* SiHBr adsorbed on Si-terminated TiSi(210) (axes b < c < a): rev-vdW-DF2 shortest Si-Ti distance (adsorbate Si, surface Ti) 2.58 angstrom, shortest Si-Si bond length at the adsorbate/surface interface 2.59 angstrom, shortest H-Ti distance (adsorbate H, surface Ti) 1.96 angstrom, shortest Br-Ti distance (adsorbate Br, surface Ti) 2.63 angstrom, d(Si–H) in the adsorbate 1.58 angstrom, d(Si–Br) in the adsorbate 2.54 angstrom